Computed values

r²SCAN ΔSCF on HSE06 geometries run on (001)Si/SiO₂ structure (model no. 3), Si atom (bonded to 3 Si at 2.37 to 2.42 Å; 1.9 Å from the defect's centre; 3.9 Å into the Si from the interface) at a Si vacancy (charge +1; spin moment 1 μB; 4.8 Å into the Si from the interface) in a stack (remark: atoms' shifts narrowly missed their lab check; one small model of the interface; the mean of any spin-split line; the frozen core made Si's shifts 12% too large in test molecules) finished: core-level Si 2p binding-energy shift (relative to the mean line inside the Si without the defect) = 0.53 eV